Simulation summary

Sc3Mg2Tc in P-3m1, No. 164, spin-orbit: if heavy
functional: DFT (r2SCAN)
ρph(300 K) along the best-conducting direction (r2SCAN, SOC-corrected where applicable): 41.18 uOhm cm
ratio of worst-direction to best-direction resistivity in r2SCAN, after any SOC correction: 1.29
ρph(77 K) from Ziman's formula (r2SCAN, with any SOC correction): 7.54 uOhm cm
r2SCAN phonon-limited temperature coefficient of resistivity α at room temperature with any correction for spin-orbit coupling: 0.361 % per K
τ_Drude (300 K, r2SCAN, SOC-corrected where applicable): 12.7 fs
ħω_p (r2SCAN, incl. any SOC correction): 2.94 eV

Zr3O in Cmmm, No. 65
functional: DFT (r2SCAN)
ρph(300 K) along the best-conducting direction (r2SCAN, SOC-corrected where applicable): 16.84 uOhm cm

C54 titanium disilicide
functional: DFT (r2SCAN)
ρph(300 K) along the best-conducting direction (r2SCAN, SOC-corrected where applicable): 10.34 uOhm cm

rock salt scandium monoarsenide
functional: DFT (r2SCAN)
ρph(300 K) along the best-conducting direction (r2SCAN, SOC-corrected where applicable): 18.33 uOhm cm
phonon-limited resistivity–density product at room temperature: 88.9 μΩ cm g/cm³

ScZr4N5 in I4/m
functional: DFT (r2SCAN)
ρph(300 K) along the best-conducting direction (r2SCAN, SOC-corrected where applicable): 13.05 uOhm cm

δ-Pd2Al3 in P-3m1, No. 164
functional: DFT (r2SCAN)
ρph(300 K) along the best-conducting direction (r2SCAN, SOC-corrected where applicable): 5.69 uOhm cm

LaPd5 in P6/mmm, spin-orbit: if heavy
functional: DFT (r2SCAN)
ρph(300 K) along the best-conducting direction (r2SCAN, SOC-corrected where applicable): 41.56 uOhm cm
ratio of worst-direction to best-direction resistivity in r2SCAN, after any SOC correction: 1.24
ρph(77 K) from Ziman's formula (r2SCAN, with any SOC correction): 10.45 uOhm cm
r2SCAN phonon-limited temperature coefficient of resistivity α at room temperature with any correction for spin-orbit coupling: 0.342 % per K
τ_Drude (300 K, r2SCAN, SOC-corrected where applicable): 6.3 fs
ħω_p (r2SCAN, incl. any SOC correction): 4.02 eV

Ho2Cu4GaSi3 in P4mm, No. 99
functional: DFT (r2SCAN)
ρph(300 K) along the best-conducting direction (r2SCAN, SOC-corrected where applicable): 10.79 uOhm cm
phonon-limited resistivity–density product at room temperature: 86.9 μΩ cm g/cm³

SrPd2P2 in I4/mmm
functional: DFT (r2SCAN)
ρph(300 K) along the best-conducting direction (r2SCAN, SOC-corrected where applicable): 13.86 uOhm cm

YZn11Al in C2/m, No. 12
functional: DFT (r2SCAN)
ρph(300 K) along the best-conducting direction (r2SCAN, SOC-corrected where applicable): 10.35 uOhm cm

La3AsS2 in Immm
functional: DFT (r2SCAN)
ρph(300 K) along the best-conducting direction (r2SCAN, SOC-corrected where applicable): 17.37 uOhm cm

CaNiSiN in P4/nmm, No. 129
functional: DFT (r2SCAN)
ρph(300 K) along the best-conducting direction (r2SCAN, SOC-corrected where applicable): 22.31 uOhm cm